First-principles data

DFT (r2SCAN) run on Ba4Sn2O [P21/m] finished: states at Fermi level with spin-orbit coupling = 0.13 per eV per atom
DFT (r2SCAN) run on Hf-Ni-Ga compound HfNi4Ga [F-43m, cubic] finished: states at Fermi level with spin-orbit coupling = 0.64 per eV per atom
DFT (r2SCAN) run on Pt-Cu-Zn-Ga compound PtCuZnGa [F-43m, cubic] finished: states at Fermi level with spin-orbit coupling = 0.27 per eV per atom
DFT (r2SCAN) run on Ca6Pd2Au [Immm] finished: states at Fermi level with spin-orbit coupling = 0.59 per eV per atom
DFT (r2SCAN) run on YAu11In [C2/m] finished: states at Fermi level with spin-orbit coupling = 0.32 per eV per atom
DFT (r2SCAN) run on ordered Ta0.5Nb2.5Ir [P-4m2, tetragonal] finished: states at Fermi level with spin-orbit coupling = 0.50 per eV per atom, cohesive energy with spin-orbit coupling = 7.02 eV/atom
DFT (r2SCAN) run on lanthanum tin oxide La5Sn3O [I4/mcm, tetragonal] finished: states at Fermi level with spin-orbit coupling = 0.47 per eV per atom
DFT (r2SCAN) run on Gd-Ni-Hg compound GdNi2Hg [Pmma, orthorhombic] finished: states at Fermi level with spin-orbit coupling = 0.67 per eV per atom
DFT (r2SCAN) run on HfPd4Au3 [P4/mmm] finished: states at Fermi level with spin-orbit coupling = 0.23 per eV per atom
r2SCAN+rVV10 run on barium bismuth iodide Ba6BiI5 [C2/m, monoclinic] finished: states at Fermi level with spin-orbit coupling = 0.54 per eV per atom
DFT (r2SCAN) run on Ag-In-Sn compound Ag2In4Sn [Cm, monoclinic] finished: states at Fermi level with spin-orbit coupling = 0.40 per eV per atom
DFT (r2SCAN) run on V-Co-Pt compound V2CoPt [P4/mmm, tetragonal] finished: states at Fermi level with spin-orbit coupling = 0.81 per eV per atom, cohesive energy with spin-orbit coupling = 5.12 eV/atom
DFT (r2SCAN) run on Pd-Pt-Cu-Sn compound PdPtCuSn [I-4m2, tetragonal] finished: states at Fermi level with spin-orbit coupling = 0.32 per eV per atom
DFT (r2SCAN) run on Cr-Ir-Al compound CrIrAl5 [P4/mmm, tetragonal] finished: states at Fermi level with spin-orbit coupling = 0.36 per eV per atom, cohesive energy with spin-orbit coupling = 4.41 eV/atom
DFT (r2SCAN) run on PtAu2Sn2Sb2 [C2/m] finished: states at Fermi level with spin-orbit coupling = 0.44 per eV per atom
DFT (r2SCAN) run on Mg3PdPt2Ga3 [P-62m] finished: states at Fermi level with spin-orbit coupling = 0.31 per eV per atom
DFT (r2SCAN) run on Ca-Ir-Au-Ga compound Ca2IrAu3Ga4 [P-4m2, tetragonal] finished: states at Fermi level with spin-orbit coupling = 0.32 per eV per atom
DFT (r2SCAN) run on Sc-Hf-Au compound Sc3HfAu4 [R-3m, rhombohedral] finished: states at Fermi level with spin-orbit coupling = 0.71 per eV per atom
DFT (r2SCAN) run on calcium gold germanide CaAu2Ge2 [I4/mmm, tetragonal] finished: states at Fermi level with spin-orbit coupling = 0.28 per eV per atom
r2SCAN+rVV10 run on AgBiNiTe3 [Pnma] finished: states at Fermi level with spin-orbit coupling = 0.29 per eV per atom
r2SCAN+rVV10 run on Ba-Pd-Sn-Bi compound BaPdSnBi [Cmcm, orthorhombic] finished: states at Fermi level with spin-orbit coupling = 0.37 per eV per atom
DFT (r2SCAN) run on Fe-Ni-Pt compound Fe6NiPt12 [R-3, rhombohedral] finished: states at Fermi level with spin-orbit coupling = 0.74 per eV per atom, cohesive energy with spin-orbit coupling = 5.18 eV/atom
DFT (r2SCAN) run on niobium osmium boride NbOsB [Pbam, orthorhombic] finished: states at Fermi level with spin-orbit coupling = 0.34 per eV per atom, cohesive energy with spin-orbit coupling = 7.36 eV/atom
DFT (r2SCAN) run on Pd-Ag-Au compound PdAgAu4 [P-1, triclinic] finished: states at Fermi level with spin-orbit coupling = 0.30 per eV per atom
r2SCAN+rVV10 run on francium copper oxide Fr2CuO2 [I4/mmm, tetragonal] finished: states at Fermi level with spin-orbit coupling = 0.66 per eV per atom
DFT (r2SCAN) run on Mn-Ru-Pt-Zn compound MnRuPtZn [F-43m, cubic] finished: states at Fermi level with spin-orbit coupling = 0.59 per eV per atom, cohesive energy with spin-orbit coupling = 4.34 eV/atom
DFT (r2SCAN) run on V6WAl2 [P-31m] finished: states at Fermi level with spin-orbit coupling = 1.08 per eV per atom, cohesive energy with spin-orbit coupling = 4.86 eV/atom
r2SCAN+rVV10 run on barium nickel antimonide BaNiSb2 [Fmm2, orthorhombic] finished: states at Fermi level with spin-orbit coupling = 0.58 per eV per atom
DFT (r2SCAN) run on Fe-Pd-Au compound FePdAu [I4mm, tetragonal] finished: states at Fermi level with spin-orbit coupling = 0.74 per eV per atom
DFT (r2SCAN) run on Mg3HfCo8 [P3m1] finished: states at Fermi level with spin-orbit coupling = 0.78 per eV per atom, cohesive energy with spin-orbit coupling = 4.09 eV/atom
DFT (r2SCAN) run on Mg-Ir-In compound MgIr3In2 [P4/mmm, tetragonal] finished: states at Fermi level with spin-orbit coupling = 0.21 per eV per atom
DFT (r2SCAN) run on YPdSn [Pnma] finished: states at Fermi level with spin-orbit coupling = 0.43 per eV per atom